{"compound": "(100) orthorhombic HgGeSe surface", "space_group": "No. 31", "system": "d_slab = 11.6 Å", "method": "HISS", "remark": "doubtful: it includes the strain energy of another functional's geometry", "surface formation energy [J m-2]": 0.15}
{"compound": "HfZr2TaSe8", "space_group": "P2/m", "system": "S substituting for Se (site 3 of 4), 1 in 16", "method": "rVV10", "substitutional energy [eV]": -0.53}
{"compound": "(001) orthorhombic MgRhIn2 surface", "space_group": "No. 63", "system": "d_slab = 12.6 Å", "method": "DFT-HSE06", "remark": "doubtful: it includes the strain energy of another functional's geometry", "surface formation energy [J m-2]": 1.04}
{"compound": "(110) γ-iron disilicide surface", "system": "d_slab = 5.7 Å", "method": "WC", "average DOS within approximately ±0.2 eV of the Fermi level [states/eV per atom]": 0.703}
{"compound": "cubic Mg3NiO4", "space_group": "No. 221", "system": "palladium substitutional on nickel (Pd_Ni), 1 out of 8", "method": "r²SCAN+rVV10", "net μ_spin per cell [Bohr magnetons]": 0.000, "maximum local spin moment [Bohr magnetons]": 1.571}
{"compound": "Sc6ZnAl5", "space_group": "Cmmm", "method": "MACE-MPA-0 (machine-learned potential)", "wavenumber of the lowest-lying optical phonon at the Brillouin zone centre (negative if imaginary) [cm^-1]": 60.58}
{"compound": "(110) tetragonal ZrTi2Mn surface", "space_group": "No. 123", "system": "d_slab = 4.2 Å", "method": "DFT-HSE06", "average DOS within approximately ±0.2 eV of the Fermi level [states/eV per atom]": 0.789}
{"compound": "orthorhombic dicobalt titanate", "space_group": "No. 74", "system": "neutral titanium on the cobalt site (Ti_Co) (4-fold site), 28-atom supercell, elemental reference states", "method": "DFT-r2SCAN", "remark": "not the ground state; doubtful", "energy of formation [eV]": -3.93}
{"compound": "(100) orthorhombic AlB2PAs2 surface", "space_group": "No. 44", "system": "d_slab = 7.0 Å", "method": "DFT (LDA)", "EA [eV]": 4.94}
{"compound": "(100) Ruddlesden-Popper distrontium titanate surface", "space_group": "No. 139", "system": "d_slab = 9.7 Å", "method": "r²SCAN+SOC", "EA [eV]": 1.94}
{"compound": "orthorhombic CrCo2", "space_group": "No. 63", "method": "MACE-MPA-0 (machine-learned potential)", "cell volume per atom [Å3/atom]": 10.6}
{"compound": "monoclinic PdV2S2Se4", "space_group": "No. 12", "system": "neutral selenium vacancy (Vac_Se) (3-fold site), 27-atom supercell", "method": "r²SCAN+rVV10", "average DOS within approximately ±0.4 eV of the Fermi level [states/eV per atom]": 0.303, "degree of spin polarisation around EF [%]": 23.18, "net μ_spin per cell [Bohr magnetons]": 2.454, "maximum local spin moment [Bohr magnetons]": 0.889}